First-principles data

Formula & Theory & Remark & Result \\
\hline
bilayer with CdBr₂ on top of arsenene & r²SCAN+rVV10 with HSE06 band edges & - & conduction band offset (CdBr₂ relative to arsenene) 0.0282 eV \\
film of tetragonal Mo₂N(001) on orthorhombic BaCl₂(100) & r²SCAN+rVV10 with HSE06 band edges & this method failed a lab check: a barrier's change between two metals on one substrate & n-type Schottky barrier 1.58 eV; p-type Schottky barrier 4.67 eV \\
Pm-3n Mo3Ge(100) on Pm-3n Mo3Si(100) & r²SCAN+rVV10 & - & ideal work of separation (W_sep) 6.23 J/m2; shortest interatomic distance across the interface 2.42 Å; contact potential difference (CPD) -0.645 eV \\
orthorhombic Y₃TaO₇(100) deposited on cubic CdSe(110) & r²SCAN+rVV10 & - & ideal work of separation (W_sep) 0.829 J/m2; shortest interatomic distance across the interface 2.19 Å; interface dipole potential step ΔV -2.00 eV \\